When a (010)-oriented film of Hf4 O1 (about 14 Å thick, with Sn for the outermost Hf) is calculated with DFT (r2SCAN), the calculated band gap is 0.00 eV.
We ran HSE06+D3(BJ) on an atomically thin sheet of Mo2 Re1 Se6 (Cm) (1 layer) and found that its calculated band gap is 0.00 eV.
When Al2 Ga1 Sb3 (Cc) is calculated with rMGGAC, the calculated band gap is 1.69 eV.
We ran hybrid DFT (HSE06) on the (11-20) surface of SrUO4 (R-3m) (3.9 Å film) and found that its calculated band gap is 3.92 eV.
When Ir1 Mg1 P1 (P2₁/c) is calculated with DFT (r2SCAN), the calculated band gap is 0.00 eV.
When a (010)-oriented film of Co1 Fe2 Pt3 (about 11 Å thick ({110} on the underlying tetragonal axes)) is calculated with hybrid DFT (HSE06), the calculated band gap is 0.00 eV.
We ran hybrid DFT (HSE06) on O1 Zr2 (P4₂/mnm) and found that its calculated band gap is 0.00 eV.
We ran DFT (PBEsol) on a (100)-oriented film of Al2 Co2 Ti1 (about 11 Å thick) and found that its calculated band gap is 0.00 eV.
We ran mBEEF on a (112̄0) slab of Pt3 Rh1 (R3̄m) (8.2 Å film) and found that its calculated band gap is 0.00 eV.
When Co3 Mn2 Si1 (Cmmm) is calculated with hybrid DFT (HSE06), the calculated band gap is 0.00 eV.
We ran r2SCAN+SOC on a (0001) slab of Au2 Bi3 (P6₃/mmc) (6.7 Å film) and found that its calculated band gap is 0.00 eV.
We ran SG4 on a (112̄0) slab of Hg1 S2 Zr1 (R3̄m) (7.2 Å film) and found that its calculated band gap is 0.80 eV.
We ran hybrid DFT (HSE06) on a (110) slab of Nb1 Pd1 Ti1 Zn1 (P4mm) (4.0 Å film) and found that its calculated band gap is 0.00 eV.
When Cl1 H1 O1 Sr1 (P6₃mc) is calculated with DFT (r2SCAN), the calculated band gap is 5.71 eV.
We ran HISS on Ge1 Ti2 (I4/mcm) and found that its calculated band gap is 0.00 eV.
When Ir1 Ni2 Pt1 Sc2 (C2/m) is calculated with hybrid DFT (HSE06), the calculated band gap is 0.00 eV.